DFT results

Y4SiPSe2 (P2/m); DFT-HSE06; calculated band-gap energy 0.00 eV
Bi3AsS3 (P2_1/m), (010)-oriented surface, d_slab = 8.2 Å; DFT-HSE06; calculated min. direct gap 1.053 eV
ordered Rb1.5Na0.5WO4 (P-3m1), P_{O} (2-fold site), sublattice concentration 1/16; Hartree-Fock (remark: doubtful); calculated largest energy gap near the Fermi level 8.111 eV
Sr5Al6 (P-6m2); HISS; near-Fermi-level density of states (DOS, window half-width ≈ 0.4 eV) 0.474 states/eV per atom
ordered SnSe0.25S0.75Te (Cm); DFT-r2SCAN (remark: doubtful: it includes the strain energy of another functional's geometry); heat of formation -0.26 eV atom⁻¹
ordered Cd0.75Zn0.25Se0.25Te0.75 (Pmm2), Ga_{Cd} (next to 1 Se and 3 Te), sublattice concentration 1/12; vdW-DF2 (remark: doubtful: it includes the strain energy of another functional's geometry); energy of substitution 0.51 eV
Co3Ni5 (Cmmm); WC; near-Fermi-level density of states (DOS, window half-width ≈ 0.4 eV) 1.252 states/eV per atom; spin polarization near EF -69.65 %; maximum spin magnetic moment on a single atom 1.730 μ_B
ordered AuCu2Mg0.5Zn0.5 (C222); DFT (LDA) (remark: doubtful: it includes the strain energy of another functional's geometry); formation energy referenced to the I-4m2 phases of AuCu2Zn and AuCu2Mg 4.958 meV/atom
Ca3PtGa3Sn2 (P31m), Bi substituting for Sn, 1 in 6; DFT-HSE06; energy of substitution -0.42 eV
Co3GaC (Pm-3m), Si substituting for Ga, 1 in 7; DFT-HSE06; energy of substitution -0.05 eV
LaYTaNbO8 (C2); DFT-r2SCAN; hole effective mass (harmonic mean over directions) 1.813 mₑ; formation energy referenced to the C2 phases of La2TaNbO8 and Y2TaNbO8 13.27 meV/atom
TiMoCoAl (F-43m), Mn_{Mo}, sublattice concentration 1/8; PET-OMat-S (machine-learned potential); energy of substitution -0.71 eV